According to rev-vdW-DF2, the Rh(C2H4)/Rh(211) adsorption system has a minimum Rh-Rh bond length between adsorbate and surface of 2.55 Å, a longest rhodium-carbon bond length in the adsorbate of 2.17 Å, an internal C-H bond length of the adsorbate of 1.09 Å and a length of the C–C bond in the adsorbed state of 1.41 Å.